r2SCAN+rVV10//rev-vdW-DF2 predicts that the reaction RuH2(PF3)4(g) + AlH(CH3)2(g) → RuAl(s) + 4 PF3(g) + 1/2 H2(g) + 2 CH4(g) (remark: this method missed its lab check, putting depositions too far uphill) has an electronic reaction energy of -0.17 eV, a reaction free energy with each gas at 1 bar (200 °C) of -3.15 eV, a reaction free energy with each gas at 1 bar (300 °C) of -3.75 eV and a reaction free energy with each gas at 1 bar (400 °C) of -4.33 eV. RPBE//rev-vdW-DF2 predicts that the reaction 5 MoCl5(g) + 3 SiCl4(g) + 37/2 H2(g) → Mo5Si3(s) + 37 HCl(g) (remark: this method missed its lab check, putting depositions too far uphill) has an electronic reaction energy of 7.61 eV, a reaction free energy with each gas at 1 bar (200 °C) of 0.22 eV, a reaction free energy with each gas at 1 bar (300 °C) of -1.34 eV and a reaction free energy with each gas at 1 bar (400 °C) of -2.86 eV. r2SCAN+rVV10//rev-vdW-DF2 predicts that the reaction Co(iPr-amd)2(g) → Co(s) + 15/2 C(s) + 2 N2(g) + 17/2 CH4(g) (iPr-amd: N,N'-diisopropylacetamidinate) (remark: this method missed its lab check, putting depositions too far uphill) has an electronic reaction energy of -3.90 eV, a reaction free energy with each gas at 1 bar (200 °C) of -10.94 eV, a reaction free energy with each gas at 1 bar (300 °C) of -12.23 eV and a reaction free energy with each gas at 1 bar (400 °C) of -13.49 eV. r2SCAN+rVV10//rev-vdW-DF2 predicts that the reaction Cu(P(CH3)3)(acac)(g) + 3 Al(C2H5)3(g) → CuAl2(s) + Al(C2H5)2(acac)(g) + P(CH3)3(g) + 7/2 C2H4(g) + 7/2 C2H6(g) (acac: acetylacetonate) (remark: this method missed its lab check, putting depositions too far uphill) has an electronic reaction energy of -2.41 eV, a reaction free energy with each gas at 1 bar (200 °C) of -5.34 eV, a reaction free energy with each gas at 1 bar (300 °C) of -5.91 eV and a reaction free energy with each gas at 1 bar (400 °C) of -6.46 eV. RPBE//rev-vdW-DF2 predicts that the reaction Ni(iPr-amd)2(g) + 3 Al(N(CH3)2)3(g) → NiAl3(s) + HiPr-amd(g) + CH3CHCH2(g) + 9 CH3NCH2(g) + CH3CCH(g) + CH3CN(g) + 9/2 H2(g) + NH3(g) (HiPr-amd: N,N'-diisopropylacetamidine, iPr-amd: N,N'-diisopropylacetamidinate) (remark: this method missed its lab check, putting depositions too far uphill) has an electronic reaction energy of 10.12 eV, a reaction free energy with each gas at 1 bar (200 °C) of -2.70 eV, a reaction free energy with each gas at 1 bar (300 °C) of -4.97 eV and a reaction free energy with each gas at 1 bar (400 °C) of -7.25 eV. optB88-vdW//rev-vdW-DF2 gives the reaction 106/5 CuAl(s) + Cu(acac)2(g) → 37/15 Cu9Al4(s) + 4/3 Al2O3(s) + 13/6 Al4C3(s) + 7/2 CH4(g) (acac: acetylacetonate) (remark: this method missed its lab check, putting depositions too far uphill) an electronic reaction energy of -18.73 eV, a reaction free energy with each gas at 1 bar (200 °C) of -19.76 eV, a reaction free energy with each gas at 1 bar (300 °C) of -19.87 eV and a reaction free energy with each gas at 1 bar (400 °C) of -20.01 eV. RPBE//rev-vdW-DF2 gives the reaction Ni(CH2CHCH2)Cp(g) + 4 SiH2I2(g) → NiSi2(s) + CpH(g) + 2 SiI4(g) + 3/2 C2H2(g) + 9/2 H2(g) (remark: this method missed its lab check, putting depositions too far uphill) an electronic reaction energy of 1.98 eV, a reaction free energy with each gas at 1 bar (200 °C) of -0.41 eV, a reaction free energy with each gas at 1 bar (300 °C) of -0.83 eV and a reaction free energy with each gas at 1 bar (400 °C) of -1.26 eV. RPBE//rev-vdW-DF2 gives the reaction W(C6H6)2(g) + 15 O3(g) → W(s) + C6H6(g) + 6 CO2(g) + 15 O2(g) + 3 H2O(g) (remark: this method missed its lab check, putting depositions too far uphill) an electronic reaction energy of -55.38 eV, a reaction free energy with each gas at 1 bar (200 °C) of -61.38 eV, a reaction free energy with each gas at 1 bar (300 °C) of -62.70 eV and a reaction free energy with each gas at 1 bar (400 °C) of -63.99 eV.